Computed values

1. quartz (silica) (P3221, no. 154), As at the Si position (As_Si), charge 0, spin 1/2, about C2 symmetry, nucleus: O with 1 Si at 1.62 Å and 1 As at 1.82 Å, 1.82 Å from the atom with the most spin, mean of 2 alike: HSE06 (remark: this charge is never the stable one) principal ¹⁷O hyperfine value (smallest in size) -87.6 MHz, principal ¹⁷O hyperfine value (middle in size) -88.1 MHz, principal ¹⁷O hyperfine value (largest in size) -208 MHz, core-polarization part of the isotropic ¹⁷O hyperfine coupling 31.7 MHz